DFT results

Compound  Symmetry  System  observed  Method  Remark  Magnetic moment [μB per atom]
ThCr2Si2-type LaCo2P2  -  -  saturation moment per atom 0.16 μB  r2SCAN  -  0.23
Pd3Ni (001) surface  C2/c  t_film = 6.6 Å  -  vdW-DF-cx  -  0.43
CoCuAl  F-43m  (110) surface, 7.7 Å film  -  r2SCAN  -  0.56
MnS2  Pa-3  (001) surface, 10.9 Å film  -  PBEsol  -  0.64
NiBr2  R-3m  nanosheet, 2L  -  rVV10  -  0.67
VSnS4  C2/m  -  -  r²SCAN+rVV10  -  0.17
MnPBr (100) surface  Pca2_1  t_film = 5.8 Å  -  PBE  not the ground state  0.95
MnSnGe (100) surface  P4/nmm  t_film = 4.3 Å  -  WC  not the ground state  1.19
PdFe3  Fm-3m  (110) surface, 6.2 Å film  -  PBEsol  -  2.24
FeCoNi  -  film, in (001) orientation,, roughly 12 angstroms thick, using the ordered phase's crystallographic axes, outermost iron atoms replaced by palladium  -  PBE  -  1.33
O3-KCrS2 (11-20) surface  -  t_film = 3.6 Å  -  PBEsol  -  0.75
RuFe2Ni (110) surface  P4/mmm  t_film = 8.4 Å  -  PBE  -  1.72
Mn9Cu3CN2  P-3m1  -  -  AM05  -  1.20
MnVBi2 (11-20) surface  P-3m1  t_film = 8.4 Å  -  PBE  -  1.43
PtNi3  C2/c  -  Ni0.75Pt0.25 (alloy): saturation moment per atom 0.44 μB  RPBE  -  0.59
MnP  -  film, in (100) orientation,, roughly 8 Å in thickness, outermost P sites occupied by B  -  PBE  -  0.90
MnAsS3  -  nanosheet  -  HSE06  not the ground state  0.60
Fe2NiGaN  P4/mmm  -  -  PBE  -  0.80
LaMn2Si2  I4/mmm  -  saturation moment per atom 0.616 μB (ThCr2Si2 type, powder, 4.2 K, at 20 kOe, Faraday method)  PBEsol  -  0.68
CoNi3  P6_3/mmc  -  Co0.25Ni0.75 (alloy, Fm-3m): saturation moment per atom 0.89 μB  LDA  -  0.90
Mn2BiAs  P-6m2  -  -  PBEsol  -  1.46
Ba2TiMnSb4 (100) surface  I-4m2  t_film = 8.9 Å  -  PBE  doubtful  0.34
ilmenite-type MnNiO3 (0001) surface  -  t_film = 13.7 Å  -  PBEsol  not the ground state; doubtful  0.98
rutile VO2  P42/mnm  (001) surface, 7.0 Å film  -  LDA  -  0.18